Computed values

Task: estimate the BEEF-vdW result for LuVS4 (C2/c) (constrained to the LuNbS4 lattice).
Answer: computed bandgap energy 0.0 eV

When unstrained GeSe (orthorhombic) is measured, the band gap is 1.2 eV (approximate value).
Q: What does HSE give for germanium monoselenide (Pnma) (cell parameters taken from SnSe)?
A: The computed bandgap energy is 1.7 eV.

Task: estimate the HSE result for Lu$_2$Mn$_3$NiSn$_4$ (C222).
Answer: computed bandgap energy 0.0 eV

Q: What does HSE give for potassium trifluorostannate(II) (P2$_1$/m)?
A: The computed bandgap energy is 4.5 eV.